Simulation summary

[HSE06 ΔSCF on r2SCAN+rVV10 geometries] a-HfO2 with F coverage of 6.7 nm⁻², F atom (bonded to W, and to Hf of the surface; one of 3 alike) of intact adsorbed WF6, coverage 0.84 per nm² (remark: its lab check passed, but had no case like this; one small patch, and a learned potential made the glass; the surface is metastable, as it has a lower form; a bond of the surface opens): F 1s BE (vs. E_vac of the adsorbate-free surface, one-point calibration to experiment) = 690.89 eV
[HSE] theta-Al2O3 (C2/m), Si on Al's site next to interstitial H, charge +1, spin 1/2, on the Al site with 4 O at a mean 1.77 Å, about C1 symmetry, nucleus: O with 1 Si at 1.66 Å and 2 Al at 1.81 to 1.91 Å, 2.47 Å from the atom with the most spin (remark: this charge is never the stable one): p-orbital spin population in the atom's PAW sphere = 0.037 electrons
[harmonic transition-state theory on rev-vdW-DF2] the reaction MoCp2Cl2* → Mo(cyclo[CCHCHCHCH])CpCl2* + H* on Mo(110) precovered with 9.1 NH per nm², 1.75 nm² cell (remark: this method missed its lab check on clean surfaces' barriers; the layer rearranges into a higher form than its reference, and a lower one may exist; an adsorbed state may be short-lived; the layer has a lower arrangement that the search missed; the barrier may be too low, as DFT didn't follow the whole path; may be too fast, as any rise to the separated fragments isn't counted): log10 kf(200 °C) in s⁻¹ = 10.4, log10 kf(300 °C) in s⁻¹ = 10.6, log10 kf(400 °C) in s⁻¹ = 10.8
[PBEsol on r2SCAN+rVV10 geometries] free-standing (001) slab of monoclinic (P21/c) Hf0.5Zr0.5O2 with 6 cation layers, Hf and Zr in alternate planes, 2×1 cell, bare, doped with 1 Ba for Hf and 1 O vacancy per 53 Å² cell, dopants in the middle layers (remark: not checked against measurements): dopant solution energy per Ba atom, rock-salt BaO consumed and monoclinic HfO2 released = 1.356 eV per Ba
[RPBE on r2SCAN geometries] indium gallium zinc oxide (InGaZnO4), knocked-on oxygen atom, layered, Ga/Zn-ordered structure, axes b < a < c, bonded to 1 Ga and 3 In, 182-atom cell at 0 K, kicked about 3° off [-100], 28° from pointing at a bonded neighbour, on a line that passes 1.1 Å from the In atom 2.0 Å ahead, one trajectory after a recoil of 22.6 eV (remark: not checked against measurements; may depend on the k-points and the cell's size): stored energy of the relaxed damage = 5.32 eV
[r²SCAN] cubic trimolybdenum silicide (Mo3Si) (Pm-3n), Zr impurity, rich limits set by the pure elements or spontaneous vacancies, ignoring other compounds (remark: this method missed its lab check): equilibrium activation energy for diffusion by the Mo vacancy mechanism, relative to its most stable site (Mo-rich limit) = 5.31 eV, equilibrium Ea for Mo-vacancy-assisted diffusion from the ground-state site, Si-rich = 4.87 eV
[rev-vdW-DF2] (101) surface of α-cristobalite SiO2 with 4.9 Q³ silanols/nm², band of the skeletal bend at W bonded to five F and O (mixed with the torsion of OH bonded to Si; one mode per cell) at the reacting site after the step O-SiMe3* + WF6 → O-WF5* + SiMe3F (earlier: SiMe3(NMe2) binds at O-H and loses NMe2 as HNMe2), 1.6 nm² cell (remark: such values missed their lab check in r2SCAN+rVV10; the product may have lower forms; less sure, as it couples to atoms that were held): band position (harmonic approximation) = 296 cm-1
[CCSD(T)//ωB97X-D3(BJ)] the gas-phase protolysis Al(CH3CH(CH3)O)(CH3)2 + CH3C(O)OH → Al(CH3C(O)O)(CH3)2 + CH3CH(CH3)OH: ΔrH(298 K) = -75.9 kJ/mol